[B3LYP-D4/C-PCM] intermediate in the aqueous cleavage of the Ge-H bond of Ge(GeH3)(OH)2-H (a cluster model of germanium) by HF, 3 further explicit waters, etchant at 1 mol/L, associative path; at this point: adduct: germanium–hydrogen separation along the bond to the leaving group = 1.535 Å, d(Ge–F) of the new bond = 2.098 Å, ∠(new bond, bond to LG) = 83 degrees
[ωB97X-D3(BJ)] gaseous GeH(OMe)2, name: hydridodimethoxogermanium: distance between the central Ge atom and a coordinating H atom = 1.562 Å, length of the shortest bond between central Ge and ligand O = 1.771 Å, largest Ge–O separation between centre and ligand = 1.786 Å, smallest H–Ge–O bond angle = 105 degrees, maximum H–Ge–O valence angle = 109 degrees, O-Ge-O bond angle = 104 degrees
[PBE0-D3(BJ)] gaseous GeH3Ph: d_Ge-H (central atom-ligand bond) = 1.529 Å, d_Ge-C (central atom-ligand bond) = 1.939 Å, central Ge atomic charge from intrinsic atomic orbitals = 0.49 e, atoms-in-molecules (AIM) charge of the central Ge atom = 1.44 e
[ωB97X-D3(BJ)] gaseous GeHMe2Cl⁻, doublet, anion of: chlorodimethylgermane (remark: the ion is at best metastable): distance between the central Ge atom and a coordinating H atom = 1.623 Å, distance between the central Ge atom and a coordinating C atom = 1.983 Å, Ge-Cl internuclear distance = 2.748 Å, C-Ge-C bond angle = 106 degrees, smallest C–Ge–Cl bond angle = 91 degrees, maximum C–Ge–Cl valence angle = 92 degrees
[ωB97X-D3(BJ)] gaseous GeH2(CO), name: carbonyldihydridogermanium: distance between the central Ge atom and a coordinating H atom = 1.580 Å, Ge-C internuclear distance = 2.057 Å, ∠C–Ge–H = 84 degrees, H-Ge-H bond angle = 94 degrees
[ωB97X-D3(BJ)] gaseous GeH2(NMe3)⁺, doublet, cation of: dihydrido(trimethylamine)germanium: distance between the central Ge atom and a coordinating H atom = 1.538 Å, Ge-N internuclear distance = 1.991 Å, H-Ge-H bond angle = 116 degrees, ∠H–Ge–N = 102 degrees
[ωB97X-D3(BJ)] gaseous GeH2Et⁻, singlet, anion of: ethyldihydridogermanium: distance between the central Ge atom and a coordinating H atom = 1.615 Å, distance between the central Ge atom and a coordinating C atom = 2.043 Å, ∠C–Ge–H = 95 degrees, H-Ge-H bond angle = 94 degrees
[B3LYP-D4/C-PCM] the first intermediate in the aqueous cleavage of the Ge-H bond of GeH(GeH3)(OH)-H (a cluster model of germanium) by F⁻, 3 further explicit waters, etchant at 1 mol/L, associative path; at this point: adduct: germanium–hydrogen separation along the bond to the leaving group = 1.544 Å, d(Ge–F) of the new bond = 2.069 Å, ∠(new bond, bond to LG) = 87 degrees
[B3LYP-D4/C-PCM] intermediate in the aqueous cleavage of the Ge-H bond of GeH(GeH3)F-H (a cluster model of germanium) by HF, 3 further explicit waters, etchant at 1 mol/L, associative path; at this point: adduct: germanium–hydrogen separation along the bond to the leaving group = 1.536 Å
[B3LYP-D4/C-PCM] the transition state in the aqueous cleavage of the Ge-H bond of Ge(GeH3)2(SiH3)-H (a cluster model of SiGe) by HF, 3 further explicit waters, etchant at 1 mol/L, direct path with no adduct; at this point: Ge-F forms, Ge-H breaks and H transfer: germanium–hydrogen separation along the bond to the leaving group = 1.784 Å, imaginary frequency (absolute value) = 1084 cm-1, d(Ge–F) of the forming bond = 2.131 Å, angle between the incoming and leaving groups at the reaction center = 176 degrees
[ωB97X-D3(BJ)] gaseous GeH2Br⁺, singlet, cation of: bromogermyl radical: distance between the central Ge atom and a coordinating H atom = 1.517 Å, Ge-Br internuclear distance = 2.178 Å, smallest Br–Ge–H bond angle = 117 degrees, maximum Br–Ge–H valence angle = 118 degrees, H-Ge-H bond angle = 125 degrees
[B3LYP-D4/C-PCM] second transition state in the aqueous cleavage of the Ge-H bond of GeH(SiH3)(OH)-H (a cluster model of SiGe) by HF, 3 further explicit waters, etchant at 1 mol/L, associative path; at this point: Ge-H breaks and 4 H transfers: germanium–hydrogen separation along the bond to the leaving group = 1.824 Å, imaginary frequency (absolute value) = 948 cm-1